Computed values

According to HSE06, marcasite IrN2 has a lowest zone-center optical phonon frequency (negative if imaginary) of 178.0 cm-1.